First-principles data

| formula | symmetry | system | functional | remark | result |
|---|---|---|---|---|---|
| bare m-ZrO₂(1̄11) surface | - | surface Zr atom (bonded to 6 O, and to N of the adsorbate; 1.1 Å below the adsorbate-free surface's top heavy atom) beside intact adsorbed HNMe2, 0.75 nm⁻² coverage | r2SCAN on r2SCAN+rVV10 geometries | - | ground-state QTAIM charge of Zr 2.64 e; q_Bader(Zr) with the core hole (hole charge included) 2.67 e |
| F-terminated Si(111) (one F per top-layer Si atom) | - | Zr atom (in Cl3Zr; bonded to 3 Cl, and to 2 F of the surface) of reacted ZrCl4 (split into Cl3FZr (with F from the slab, on F) and Cl (on Si)), 0.87 nm⁻² coverage | r2SCAN on r2SCAN+rVV10 geometries | an idealized termination; other products may be lower | ground-state QTAIM charge of Zr 2.44 e |
| cubic RuTi | Pm3̄m | vacancy-mediated Zr diffusion, from substitutional Zr on the Ru sublattice plus an Ru vacancy, the most stable pair having Zr on an Ti site | r2SCAN | a structure wasn't relaxed in its final electronic state | QB(Zr, TS) from Bader charge analysis 1.27 e; transition-state zirconium magnetic moment 0.1 μB; V_rel (saddle point) 11.7 Å^3; d_min(Zr-Ru) at the TS 2.46 Å; d_min(Zr-Ti) at the TS 2.72 Å |
| one Zr adatom on free-standing monolayer h-BN with a Stone-Wales defect | - | adsorbed from below | r2SCAN+rVV10 | the atom heals the defect | QB(Zr) 0.92 e; Hirshfeld spin moment of Zr 1.70 μB; net magnetic moment (spin) 2 μB; nearest-neighbour Zr–N distance 2.31 Å; nearest-neighbour Zr–B distance 2.32 Å |